| formula | space group | method | remark | result |
|---|---|---|---|---|
| K2VMnF6 | Fm-3m | PBEsol+U | doubtful | reciprocal of the direction-averaged inverse hole effective mass 9.214 m₀ |
| AgAuCdGeTe4 | I-4 | HSE06 | - | reciprocal of the direction-averaged inverse hole effective mass 0.124 m₀; energy of mixing ΔE_mix (reference states: Ag2CdGeTe4 and Au2CdGeTe4, both in space group I-4) -1.374 meV/atom |
| Al5P2AsN2 | I-4m2 | r²SCAN | - | reciprocal of the direction-averaged inverse hole effective mass 0.463 m₀ |
| BaNiZnBr6 | P312 | r²SCAN | doubtful | reciprocal of the direction-averaged inverse hole effective mass 2.591 m₀ |